Simulation summary

Task: estimate the DFT-PBE result for Pt3AuAg (space group P-1) (remark: doubtful: it includes the strain energy of another functional's geometry).
Answer: energy relative to the composition-weighted average of Au4Ag and Pt4Ag in their C2/m forms 32.92 meV atom⁻¹